Calculated properties

Crystal & Symmetry & Case & Theory & Result \\
\hline
Hf$_3$Nb$_2$O$_{10}$ & I4/mmm & +1.2% biaxial strain in the (001) plane & DFT (PBEsol) & calculated band gap 0.0 eV \\
Al$_2$CNTi$_4$ & P$\bar{3}$m1 & - & TPSS & density of states at the Fermi level 0.492 states/eV per atom \\